Computed values

Compound; Symmetry; Functional; Remark; ΔH_f [eV atom⁻¹]; experiment
Zn7CdO8; Amm2; MACE-MPA-0 (machine-learned potential); -; -1.50; -
CoCuGe2; Pmn21; r²SCAN; doubtful: it includes the strain energy of another functional's geometry; 0.05; -
HfSTe; P63mc; PBE; doubtful: it includes the strain energy of another functional's geometry; -1.07; -
SiC; P3m1; rVV10; -; 0.52; SiC (β, cubic, F-43m): formation enthalpy -65.3 kJ/mol (298 K)
cubic BaPbO3; Pm-3m; AM05; doubtful: it includes the strain energy of another functional's geometry; -1.67; -
Sn4S7Se; P3m1; PET-MAD-S 1.6+D3(BJ) (machine-learned potential); -; -0.58; -
InAgLi4Ge2; R-3m; PET-OMat-S (machine-learned potential); -; -0.26; -
Sn2CGe; Pmn21; PBE+D3; doubtful: it includes the strain energy of another functional's geometry; 0.57; -
Fe3Ni5Zn2; P4/mmm; MACE-MPA-0 (machine-learned potential); -; -0.11; -
TaSbO5; I4mm; PBEsol; -; -1.94; -
Nb5TaN6; C2/m; PBEsol; -; -1.22; -
Mo4WC5; Amm2; PBEsol; -; -0.23; -
Hg5S4Se; Immm; PET-MAD-S 1.6 (machine-learned potential); -; -0.09; -
SnSiGe2; P-4m2; MACE-MPA-0 (machine-learned potential); -; 0.08; -
Ti3HfSi4; Pmmm; LDA; -; -0.58; -
Co3Ti3Ge2Si; P-6; SevenNet-0 (machine-learned potential); -; -0.72; -
HfZrPb2O6; P4/mmm; PBEsol; doubtful: it includes the strain energy of another functional's geometry; -2.58; -
ZnMgTe2; Cm; r²SCAN; doubtful: it includes the strain energy of another functional's geometry; -0.79; -
cotunnite-type ZrO2; Pnma; TPSS; doubtful: it includes the strain energy of another functional's geometry; -3.46; ZrO2 (phase not stated): formation enthalpy -1097.5 kJ/mol (298 K)
Pb3SnSe3Te; Pm; rev-vdW-DF2; -; -0.48; -
Pt3Hf5Si8; Pm; LAK; doubtful: it includes the strain energy of another functional's geometry; -0.55; -
LaYS3; P3m1; LDA; -; -2.23; -
MoW3; Pm-3m; LDA; -; 0.49; -
HfSnO4; P-42_1m; SevenNet-l3i5 (machine-learned potential); -; -2.56; -